{"compound": "orthorhombic PdSi", "space_group": "Pnma", "system": "MnP-type structure, axes b < a < c, in tension along [010], other stresses relaxed", "method": "r2SCAN", "remark": "past the first instability in r2SCAN", "minimum acoustic wave modulus ρv_min² (15% strain in tension) [GPa]": -216.4, "minimum acoustic wave modulus ρv_min² (17.5% strain in tension) [GPa]": -287.7}
{"compound": "cubic NiSi2", "space_group": "Fm-3m", "system": "fluorite-type structure, in tension along [110], other stresses relaxed", "method": "r2SCAN", "minimum acoustic wave modulus ρv_min² (12.5% strain in tension) [GPa]": 37.8, "minimum acoustic wave modulus ρv_min² (15% strain in tension) [GPa]": 20.4}
{"compound": "hexagonal TaN", "space_group": "P-62m", "system": "ε-phase structure, in tension along [0001], other stresses relaxed", "method": "r2SCAN", "minimum acoustic wave modulus ρv_min² (17.5% strain in tension) [GPa]": 65.3}